Simulation summary

With r2SCAN, we obtain for Ag$_{3}$Zn$_{3}$Sn$_{2}$ in #6 (biaxially strained by +1% in the (010) plane, cell otherwise fixed) a mean distance to the nearest neighbour of 2.751 Å. With PBE, we obtain for TiNbAl$_{6}$ in #65 (-1.5% axial strain along [100] at fixed cross-section) a mean distance to the nearest neighbour of 2.679 Å, a shortest distance from Nb to its first shell of neighbours of 2.679 Å and a longest distance from Nb to its first shell of neighbours of 2.887 Å. Calculations on SnO$_{2}$ (tin(IV) oxide) in #180 (lattice fixed to that of TiO$_{2}$) with PBEsol yield a mean distance to the nearest neighbour of 1.906 Å and a mean distance from the Sn site to its 4 nearest neighbours of 1.906 Å. Calculations on LiO in P42/mmc (on the lattice of AgO) with PBEsol yield a mean distance to the nearest neighbour of 2.116 Å and a mean distance from the Li site to its 4 nearest neighbours of 2.116 Å. Calculations on InAlO$_{3}$ in #194 (biaxially strained by +2% in the (0001) plane, cell otherwise fixed) with PBEsol yield a mean distance to the nearest neighbour of 1.960 Å, a shortest distance from O to its first shell of neighbours of 1.895 Å and a longest distance from O to its first shell of neighbours of 1.917 Å. Calculations on InGa3Sb4 in P-43m (-2.25% biaxial strain in the (111) plane, other dimensions held) with PBE yield a mean distance to the nearest neighbour of 2.675 Å, a shortest distance from In to its first shell of neighbours of 2.777 Å and a longest distance from In to its first shell of neighbours of 2.789 Å. With PBE, we obtain for ordered Hf$_{0.25}$Ti$_{0.75}$Si in #47 (biaxially strained by +1% in the (001) plane, cell otherwise fixed) a mean distance to the nearest neighbour of 2.658 Å, a shortest distance from Hf to its first shell of neighbours of 2.728 Å and a longest distance from Hf to its first shell of neighbours of 2.930 Å. With PBEsol, we obtain for rhombohedral Th$_{2}$Co$_{17}$ (+3% axial strain along [11-20] at fixed cross-section) a mean distance to the nearest neighbour of 2.421 Å, a shortest distance from Co to its first shell of neighbours of 2.332 Å and a longest distance from Co to its first shell of neighbours of 2.950 Å.